Computed values

Task: estimate the DFT (r2SCAN) result for Ga$_2$Se$_2$S [Cc, No. 9].
Answer: effective hole mass along a direction tilted 4° from the c axis 0.56 m0, m$_h$* (4° from a*) 2.8 m0 and hole effective mass along [010] 5.1 m0

Q: What does r2SCAN+rVV10 give for La3 Rb3 S8 U1 [R-3m, #166]?
A: The hole effective mass in the ab plane is 2.2 m0.

Task: estimate the DFT (r2SCAN) result for Rb$_2$Rh(IO$_3$)$_6$ [R$\bar{3}$, No. 148].
Answer: hole effective mass in the ab plane 34 m0 and hole effective mass along the c axis 37 m0

Task: estimate the DFT (r2SCAN) result for InPS4 [I-4].
Answer: hole effective mass in the ab plane 1.2 m0 and hole effective mass along the c axis 0.82 m0

Q: What does r2SCAN+rVV10 give for C9H11AlO2Se [P-1]?
A: The hole effective mass along [010] is 2.7 m0, the m$_h$* (8° from a*) is 3.6 m0 and the valence-band hole effective mass at an angle of 4° to the reciprocal axis c* is 12 m0.

Q: What does DFT (r2SCAN) give for Li7O8RbSi2 [C2/m]?
A: The effective hole mass along a direction tilted 2° from the c axis is 6.2 m0, the hole effective mass along [010] is 10 m0 and the m$_h$* (2° from a*) is 12 m0.

Q: What does r2SCAN+U give for Cr(OH)F [P2$_1$2$_1$2$_1$, No. 19]?
A: The hole effective mass along the c axis is 8.0 m0, the hole effective mass along [010] is 12 m0 and the hole mass along the a-axis is 17 m0.

Q: What does r2SCAN+rVV10 give for C$_{22}$H$_{26}$N$_4$O$_4$ [P$\bar{1}$, No. 2]?
A: The hole effective mass m$_h$* at 20° to the [110] axis is 3.3 m0, the hole effective mass m$_h$* at 14° to the [1$\bar{1}$0] axis is 8.3 m0 and the effective mass of holes along c* is 34 m0.